At the transition-state theory on r²SCAN+rVV10 level, the reaction HfCp(OMe)3 → C8H13HfO3* + H* (by C-H scission; HfCp(OMe)3 = (cyclopentadienyl)trimethoxohafnium) at a full inhibitor layer of acetic acid (bound by AcOH → C2H3O2* + ½ H2; 7.4 per nm²), less one molecule per cell, on clean W(110) (1.48 nm² periodic slab, gas held at 10 Pa) (remark: not checked against measurements; with estimated vibrations) shows an Arrhenius activation energy referenced to the adsorbed state at 250 °C of 1.42 eV, a log10 of the first-order pre-exponential factor for reaction of the adsorbed species in s⁻¹ at 250 °C of 7.1, a base-10 logarithm of the unimolecular rate constant from the adsorbed state in s⁻¹ at 250 °C of -6.7 and a log10 of the reactive sticking coefficient at 250 °C of -21.9.
According to transition-state theory on optB88-vdW//r²SCAN+rVV10, the reaction NH2* + PhSH → SPh* + NH3 (PhSH = benzenethiol) on a-Si3N4 slab terminated by NH2 (4.3 nm⁻²) and NH (4.3 nm⁻²) (1.16 nm² periodic slab, gas held at 10 Pa) (remark: r2SCAN+rVV10 missed its lab check on sticking probabilities; a lower path may exist; its edge-sharing tetrahedra may be unusually reactive; one patch of a glass that a learned potential made; the slab has a lower form) has an Arrhenius activation energy referenced to the adsorbed state at 250 °C of 1.03 eV, a base-10 logarithm of the unimolecular rate constant from the adsorbed state in s⁻¹ at 250 °C of 2.1, a lg(k_rev/s⁻¹), T = 250 °C of 6.1 and a log10 of the reactive sticking coefficient at 250 °C of -7.4.
According to transition-state theory on optB88-vdW//r²SCAN+rVV10, the reaction Hf(OtBu)4 → C16H35HfO4* + H* (by C-H scission; Hf(OtBu)4 = tetrakis(tert-butoxo)hafnium) at a full inhibitor layer of bis(dimethylamino)dimethylsilane (bound by SiMe2(NMe2)2 → SiC6H17N2* + ½ H2; 1.9 per nm²) on clean Ru(0001) (1.57 nm² periodic slab, gas held at 10 Pa) (remark: not checked against measurements; the inhibitors move aside, over an unknown barrier; with estimated vibrations) has an Arrhenius activation energy referenced to the adsorbed state at 250 °C of 1.90 eV, a base-10 logarithm of the unimolecular rate constant from the adsorbed state in s⁻¹ at 250 °C of -6.9, a lg(k_rev/s⁻¹), T = 250 °C of 1.9 and a log10 of the reactive sticking coefficient at 250 °C of -17.3.
According to transition-state theory on HSE06-D3(BJ)//r²SCAN+rVV10, the reaction iPrOH → OiPr* + H* (by O-H scission, opening one of the surface's Si-O bonds; iPrOH = isopropanol) on amorphous SiO2 surface with an OH density of 4.1 nm⁻² (1.45 nm² periodic slab, gas held at 10 Pa) (remark: r2SCAN+rVV10 missed its lab check on sticking probabilities; a higher saddle may lie on the way; a lower path may exist; one patch of a glass that a learned potential made; the slab has a lower form; with estimated vibrations) has an Arrhenius activation energy referenced to the adsorbed state at 250 °C of 1.40 eV, a base-10 logarithm of the unimolecular rate constant from the adsorbed state in s⁻¹ at 250 °C of -0.6, a lg(k_rev/s⁻¹), T = 250 °C of 1.7 and a lg(rf / s⁻¹) per site, reverse reaction excluded, T = 250 °C of -3.6.
According to transition-state theory on r²SCAN+rVV10, the reaction O-H* + MoOCl4 → O-MoOCl3* + HCl on amorphous Al2O3 surface with an OH density of 7.2 nm⁻² (1.11 nm² periodic slab, gas held at 10 Pa) (remark: this method missed its lab check on sticking probabilities; includes a surface proton's move; one patch of a glass that a learned potential made; other bonds change too; the slab has a lower form) has an Arrhenius activation energy referenced to the adsorbed state at 250 °C of 0.22 eV, a log10 of the first-order pre-exponential factor for reaction of the adsorbed species in s⁻¹ at 250 °C of 13.1 and a base-10 logarithm of the unimolecular rate constant from the adsorbed state in s⁻¹ at 250 °C of 11.0.
At the transition-state theory on ωB97M-V//r²SCAN+rVV10 level, the reaction O-H* + Hf(MeCp)2Me2 → O-Hf(MeCp)2Me* + CH4 (Hf(MeCp)2Me2 = dimethylbis(methylcyclopentadienyl)hafnium) on amorphous HfO2 surface with an OH density of 6.7 nm⁻² (1.19 nm² periodic slab, gas held at 10 Pa) (remark: r2SCAN+rVV10 missed its lab check on sticking probabilities; a higher saddle may lie on the way; an approximate top, which may be no true saddle; crowded by its periodic images; one patch of a glass that a learned potential made) shows an Arrhenius activation energy referenced to the adsorbed state at 250 °C of 1.06 eV and a base-10 logarithm of the unimolecular rate constant from the adsorbed state in s⁻¹ at 250 °C of 0.8.
According to transition-state theory on optB88-vdW//r²SCAN+rVV10, the reaction HfI4 → HfI3* + I* at a full inhibitor layer of 3-hexyne (bound by hexyne → C6H9* + ½ H2; 2.7 per nm²) on clean Cu(111) (1.48 nm² periodic slab, gas held at 10 Pa) (remark: not checked against measurements; the inhibitors move aside, over an unknown barrier; with estimated vibrations) has an Arrhenius activation energy referenced to the adsorbed state at 250 °C of 0.33 eV, a base-10 logarithm of the unimolecular rate constant from the adsorbed state in s⁻¹ at 250 °C of 10.0, a lg(k_rev/s⁻¹), T = 250 °C of 11.5 and a lg(rf / s⁻¹) per site, reverse reaction excluded, T = 250 °C of 3.9.
At the transition-state theory on rev-vdW-DF2//r²SCAN+rVV10 level, the reaction GaMe3 → GaMe2* + Me* (GaMe3 = trimethylgallium) on bare TiN(100) (1.16 nm² cell, gas at 10 Pa) (remark: this method missed its lab check on sticking probabilities; the saddle may be that of another motion; with estimated vibrations) shows an Arrhenius activation energy referenced to the adsorbed state at 250 °C of 1.27 eV, a base-10 logarithm of the unimolecular rate constant from the adsorbed state in s⁻¹ at 250 °C of 1.2, a lg(k_rev/s⁻¹), T = 250 °C of 7.2 and a lg(rf / s⁻¹) per site, reverse reaction excluded, T = 250 °C of -2.6.